Simulation summary

HSE06@PBE run on chalcopyrite AgInS₂ finished: calculated band gap = 1.43 eV; vs experiment: band gap 1.9 eV (chalcopyrite, 298 K, low-temperature form)
r2SCANh run on beta-Y₂Si₂O₇ (C2/m, no. 12) finished: calculated band gap = 6.31 eV